* Na₈CdSb₃ (P-6), two solute atoms far from each other: PBEsol shortest distance between the two Cd atoms 5.282 Å